RbAlSiO₄ (P6₃, no. 173) by PBE (remark: doubtful: it includes the strain energy of another functional's geometry) → formation energy -2.75 eV/atom
SnHgSe₂ (P-6m2, no. 187), on the lattice of PbHgSe2 by PBE+D3(BJ) (remark: doubtful) → density of states within about 0.2 eV of the Fermi level 0.067 states/eV per atom